The band of the Mo-O stretch of O bonded to Mo (one mode per cell) at the reacting site after the step O-H* + MoF6 → O-MoF5* + HF on hydroxylated m-HfO₂(1̄11) (2.3 terminal OH and 2.3 μ-OH per nm²) (1.3 nm² cell) was studied in r2SCAN+rVV10 (remark: other bonds also changed, which the equation doesn't show; the product may have lower forms), where its mean length of the bonds involved in the stretch equals 1.672 Å and its Cartesian force constant of the bonded pair projected onto the bond axis equals 49.3 eV/Å².
Within rev-vdW-DF2, the band of the Hf-O stretch of OH bonded to Hf (mixed with the bend of OH bonded to Hf; the 3rd highest in wavenumber of 3 such; 2 modes per cell) at the reacting site before the step Hf-O-H* + InMe3 → Hf-O-InMe2* + CH4 (earlier: HfCl4 binds at O-H and loses Cl as HCl, then H2O replaces the grafted group's Cl with OH, releasing HCl (three times)) on α-cristobalite SiO2(101) with 4.9 single silanols per nm² (1.6 nm² cell) is found to have a mean length of the bonds involved in the stretch of 2.028 Å.
The band of the symmetric Ru-N stretch of N bonded to two C and two Ru (mixed with the motion of the slab's own bonds; one mode per cell) at the reacting site after the step SiMe3* → SiMe2* + Me* (earlier: SiMe3(NMe2) dissociates at its bond to NMe2) on adsorbate-free Ru(0001) (1.0 nm² cell) was studied in rev-vdW-DF2 (remark: the product may have lower forms), where its mean length of the bonds involved in the stretch equals 2.147 Å.
Within r2SCAN+rVV10, the band of the antisymmetric Si-C stretch of CH3 bonded to Si (mixed with the rock of CH3 bonded to Si; 2 modes per cell) at the reacting site after the step O-H* + SiMe3(NMe2) → O-SiMe3* + HNMe2 on amorphous InGaZnO₄ surface model (OH coverage = 6.9 nm⁻²) (1.2 nm² cell) (remark: one small patch, and a learned potential made the glass; the product may have lower forms) is found to have a mean length of the bonds involved in the stretch of 1.868 Å, a Cartesian force constant of the bonded pair projected onto the bond axis of 14.7 eV/Å² and a portion of the band attributable to the stated motion of 51 %.
The band of the O-H stretch of hydrogen-bonded OH bonded to two Al (the lower in wavenumber of 2 such; one mode per cell) at the reacting site after the step O-H* + MoOCl4 → O-MoOCl3* + HCl on hydroxylated α-Al₂O₃(0001) surface with 15.3 bridging OH groups per nm² (1.4 nm² cell) was studied in rev-vdW-DF2 (remark: the product may have lower forms), where its mean length of the bonds involved in the stretch equals 0.984 Å.